First-principles data

Calculations on Mn on C's site in C (space group Fd-3m) (charge +1, 2 unpaired electrons, no free-carrier scattering, 1e20 defects/cm³) with r²SCAN + T-matrix and Boltzmann transport (remark: this method missed its lab check on dopants that give free carriers; leaves out scattering by the defect's spin or reorientation) yield a κ_L (300 K, defect mass perturbation only) of 680 W/(m·K) and a lattice thermal conductivity at room temperature with defect scattering from force-constant changes only of 769 W/(m·K).
Calculations on Ti-substituted beta-Ga2O3 (C2/m, Ga-site fraction 2.5%, dopant concentration 9.5×10²⁰ cm⁻³) (ordered array of neutral impurities, 6 nearest-neighbor O, pure host's r2SCAN lattice, spin-orbit coupling neglected) with r²SCAN (remark: not checked against measurements; dopant states pin the Fermi level, so the carrier count is an estimate) yield a net magnetisation per impurity atom of 0.93 μ_B, a magnetic moment of the titanium atom of 0.81 μ_B and a local magnetic moment on the neighbors of Ti of -0.03 μ_B.
With LAK on r²SCAN geometries, we obtain for a Zn atom (neighbours O at 1.84, 1.85 and 1.93 Å; nearest metal Zn at 2.78 Å; 4.46 Å from the defect) at an O vacancy (charge +1; the missing O was bonded to 5 Zn; nearest metals Zn at 2.2 Å, Zn at 2.2 Å, Zn at 2.3 Å, Zn at 2.4 Å and Zn at 2.7 Å) in amorphous Ga-Zn oxide (Ga:Zn = 1:5) (remark: a learned potential made the glass; it may ionize in a larger cell; this form is never the stable one in HSE06) a N_s↑ − N_s↓ in the atom's PAW sphere of 0.003 electrons, a p component of the local spin magnetization in the PAW sphere of 0.003 electrons and a d contribution to the atomic spin moment inside the PAW sphere of 0.002 electrons.
Calculations on dual cation-doped m-Hf0.5Zr0.5O2 (P21/c) with Y on 6.25% and Ti on 3.12% of cation sites and charge-compensating vacancies on 1.56% of O sites (zero pressure, one Zr15Hf14Y2TiO63 SQS) with r²SCAN+rVV10 (remark: not checked against measurements) yield a relative energy (polar Pca2_1 phase = 0) of -34.3 meV per formula unit.
Calculations on the gas-phase dissociative electron attachment e⁻ + SnMe3(vinyl) → SnMe2(vinyl) + CH3⁻ with B2GP-PLYP-D3(BJ)//ωB97X-D3(BJ) (remark: not checked against measurements) yield a thermochemical threshold E_th(0 K) of 2.95 eV.
Calculations on the SiBr2Cl2–TiSi2(131) adsorption system (Strukturbericht C54 substrate, Si/Ti termination, Miller indices in the a < b < c setting) with rev-vdW-DF2 (remark: this method missed its lab check; some starts fell apart, so it may be short-lived) yield an adsorption energy (negative values indicate binding) of -0.88 eV and a formation energy relative to HCl(g), SiH4(g), HBr(g) and H2(g) of -3.94 eV.
Calculations on Si migration by the vacancy mechanism in W (space group Im-3m) (path: the lowest for long-range travel, on W's site, paired with a vacancy of W) with r²SCAN (remark: the same calculation in PBEsol missed its lab check) yield a ΔV_m (> 0 if the migration barrier rises under compression) of 0.2 Å^3, a strain derivative of the migration barrier for biaxial strain in the (110) plane (tensile positive), minimum over orientations of -77 meV/%, a biaxial strain sensitivity of the activation energy for migration, (110) plane, tension positive, signed maximum over orientations of 51 meV/%, a (∂E_m/∂ε)_min over orientations, uniaxial stress along [100], tension positive of -12 meV/% and a maximum strain derivative of the migration barrier over orientations, uniaxial stress along [100] (tensile strain positive) of 3 meV/%.
With r²SCAN, we obtain for an O atom (bonded to 3 In and 1 Zn; 3.29 Å from the defect) at an O vacancy holding two H (charge +2; as one H on metal and a hydroxyl; the missing O was bonded to 3 In; nearest metals In at 2.1 Å, In at 2.1 Å, In at 2.3 Å, In at 3.4 Å and In at 3.6 Å) in amorphous indium zinc oxide with an atomic In:Zn ratio of 5:1 (remark: not checked against measurements; a learned potential made the glass; includes a lasting rearrangement of the glass; without the cell's charged background, about 0.2 eV higher per unit of positive charge; with the core hole its sign may differ) an initial-state chemical shift of the O 1s binding energy from its mean in the defect-free film of 0.25 eV and an initial-state O 1s core-level binding energy shift relative to the same atom in the defect-free structure of 0.26 eV.
With LAK on r²SCAN geometries, we obtain for a Ga atom (bonded to 6 O; 3.53 Å from the defect) at an O vacancy holding one H (charge -1; as H on metal; the missing O was bonded to 2 In and 2 Zn; nearest metals Zn at 1.7 Å, Zn at 1.9 Å, In at 2.7 Å, In at 2.7 Å and Ga at 3.2 Å) in a-InGaZnO4 model prepared by cooling at 270 K/ps (remark: such values missed their lab check; a learned potential made the glass; metals trap two of the electrons, and in HSE06 such forms are almost never as stable as charge +1; includes a lasting rearrangement of the glass; the sign means little, as η is near 1) a C_Q (e²qQ/h) of ⁷¹Ga of 4.2 MHz.
Calculations on the aqueous cleavage of the Hf-O bond of Hf(OH)3-OHf(OH)3 (a cluster model of HfO2) by H3PO4 (3 further explicit waters, etchant at 1 mol/L, a path on which the metal first binds the new group) with r²SCAN-D4/SMD//B3LYP-D4 (remark: this method missed its lab check; includes the metal's uptake of water; the metal may hold too few waters; forms with a further bridge, which can be much lower, were left out) yield a Gibbs free energy of the reactant complex relative to the separated reactants at 25 °C of -97.0 kJ mol⁻¹, a Gibbs free energy of the first transition state (Hf-O bond formation) relative to the separated reactants at 25 °C of -68.2 kJ mol⁻¹, a ΔG(separated reactants → intermediate) at 25 °C, with the bond still intact and a new ligand other than water on the metal of -124.1 kJ mol⁻¹, a relative free energy of TS2 at 25 °C (Hf-O cleavage, separated reactants taken as zero) of -79.7 kJ mol⁻¹ and a Gibbs free energy change from the separated reactants to the product complex at 25 °C of -81.3 kJ mol⁻¹.
Calculations on the etch step F(g) → F (on its neighbour Ge), with none of the surface's bonds parted (the first reaction of F• near the Ge-Ge back bond of (*Ge)GeF3; once the site has reacted with 2 F2) on (100)-(2×1) Si0.5Ge0.5 with one F on each dimer atom (1.22 nm² supercell) with r²SCAN+rVV10 (remark: its electronic state is in doubt; one random arrangement of the alloy; the product is barely a minimum) yield a reaction ZPE change, ΔZPE_rxn (product minus separated reactants) of 0.03 eV.
With r²SCAN+rVV10, we obtain for one N2 molecule in hydrogenated a-SiC containing 42 atom % H (Si40C44H60 supercell) (saddle point at a single cell's diffusion bottleneck, whose center is 1.39 Å from the closest atom of the guest-free glass, closest contact d(N–H) = 2.11 Å) (remark: the glass is a bond-switching model) a Bader charge q_mol of the molecule of -0.06 e, a bond length of the molecule of 1.113 Å, a maximum atomic displacement of the glass of 1.48 Å and a glass strain energy of 0.48 eV.
Calculations on V_Zr in tetragonal zirconium silicate (space group I41/amd, no. 141) (charge -3, spin 1/2, about Cs symmetry, nucleus: Zr with 8 O at 2.10 to 2.31 Å, 4.22 Å from the atom with the most spin) with HSE06 (remark: this charge is never the stable one; the state is in doubt; the isotropic part lacks core polarization) yield a b(⁹¹Zr) (axial hf coupling, A∥ = a + 2b) of -0.14 MHz.
Calculations on the reaction CHC(O)CHCO* + O* → CC(O)CHCO* + OH* on Ru(10-11) with harmonic transition-state theory on optB88-vdW//rev-vdW-DF2 (remark: the same calculation in rev-vdW-DF2 missed its lab check on barriers) yield a log10 of the site-normalized forward rate constant in s⁻¹ at unit coverages, 200 °C of -2.5, a log10 of the site-normalized forward rate constant in s⁻¹ at unit coverages, 300 °C of 0.2, a log10 of the site-normalized forward rate constant in s⁻¹ at unit coverages, 400 °C of 2.2 and a 300 °C reverse rate constant per site at unit coverages, log10(k/s⁻¹) of 2.3.
With transition-state theory on ωB97M-V//r²SCAN+rVV10, we obtain for the reaction O-H* + SiMe3(NMe2) → O-SiMe3* + HNMe2 (SiMe3(NMe2) = (dimethylamino)trimethylsilane) on dried a-SiO2 substrate with strained Si exposed at the surface and free OH at 1.4 groups/nm² (cell footprint 1.45 nm², gas pressure set to 10 Pa) (remark: r2SCAN+rVV10 missed its lab check on sticking probabilities; one patch of a glass that a learned potential made; the slab has a lower form; with estimated vibrations) a log10 of the rate constant from the adsorbed state in s⁻¹ at 250 °C of 0.8.
With r²SCAN + transition-state theory with r²SCAN vibrations, we obtain for hexagonal pentatitanium trisilicide (space group P63/mcm, no. 193) (Ti excess of 0.2 at.%) (remark: this method missed its lab check on diffusion in compounds; a lower path may exist; uses lower magnetic states in which it wasn't relaxed) an in-plane (basal) diffusion activation energy Q of Si at 300 °C (net atomic transport, not tracer) of 4.31 eV, a log10 D of Si (D in cm²/s, net transport, not tracer) at 100 °C, perpendicular to the c axis of -61.1, a log10 D of Si (D in cm²/s, net transport, not tracer) at 300 °C, perpendicular to the c axis of -40.8, a log10 D of Si (D in cm²/s, net transport, not tracer) at 400 °C, perpendicular to the c axis of -35.2, an in-plane (basal) D_0 for net mass transport of Si, non-tracer of 0.001 cm²/s and an activation volume for Si diffusion perpendicular to the c axis, net transport rather than tracer of 0.77 atomic volumes.